Calculated properties

With DFT-LDA, we obtain for Zn2SSe (P3m1) (-2.25% [0001] uniaxial strain) a theoretical smallest direct gap of 1.452 eV.

Calculations on lithium zinc phosphide (LiZnP) (F-43m) ((001)-plane biaxial strain: -2%) with HSE06@PBE yield a theoretical smallest direct gap of 2.523 eV.

With GGA-PBEsol, we obtain for barium zirconium tin oxide (Ba2ZrSnO6) (Fm-3m) (remark: doubtful) a hole mass (harmonic mean over directions) of 1.178 m_e.

With r²SCAN+rVV10, we obtain for Cu2WS2Se2 (Fmm2) (at 4 GPa) a theoretical band gap of 0.85 eV.

Calculations on K6CSe (P-6m2) with AM05 yield an energy of formation of 0.23 eV/atom.

Calculations on magnesium cadmium telluride (MgCdTe2) (P-4m2) (+2.4% [001] uniaxial strain) with PBE+D2 yield an energy relative to the unstrained cell of 1.118 meV/atom and a uniaxial stress, positive in tension of 0.460 GPa.

With GGA-PBEsol, we obtain for Ti5Al2C3 MAX phase (+1% [1-100] uniaxial strain) a density of states within about 0.2 eV of the Fermi level of 0.310 states/eV per atom, an energy relative to the unstrained cell of 1.230 meV/atom and a uniaxial stress, positive in tension of 3.158 GPa.

With HSE, we obtain for InGaSeTe (R3m) a theoretical band gap of 1.18 eV.

Calculations on Pb3C2Ge (P3m1) with DFT-LDA yield a density of states within about 0.4 eV of the Fermi level of 0.367 states/eV per atom.

With rev-vdW-DF2, we obtain for tin platinum telluride (Sn4PtTe10) (P-3m1) (at 8 GPa) a change in volume of -10.89 %.

Calculations on magnesium tin sulfide (MgSnS2) (P4mm) with optB86b-vdW (remark: doubtful: it includes the strain energy of another functional's geometry) yield an energy of formation of -0.82 eV/atom.

Calculations on WReS2Se2 (P-6m2) with LDA (VWN) yield a theoretical band gap of 0.00 eV.

With GGA-PBEsol, we obtain for LiNbO3-type ZnSnO3 (remark: doubtful) a density of 6.827 g/cm³, a mean distance to the nearest neighbour of 2.007 Å and a shortest distance from Sn to another atom of 2.050 Å.

With GGA-PBE, we obtain for rubidium lanthanum zirconium oxide (RbLaZr2O6) (P4/mmm) a volume of 14.5 Å³/atom.

Calculations on strontium zirconium titanium oxide (Sr2ZrTiO6) (Amm2) with rigid-ion Morse (force field) (remark: doubtful) yield a shear modulus (Hill average) of 101.4 GPa, a Young's modulus (Hill average) of 255.0 GPa, a Poisson's ratio (Hill average) of 0.257, a longitudinal speed of sound in a polycrystal of 7.783 km/s, a transverse speed of sound in a polycrystal of 4.452 km/s and an elastic Debye temperature of 621.4 K.

Calculations on ZrTiS4 (R-3m) with r²SCAN yield a volume of 18.1 Å³/atom.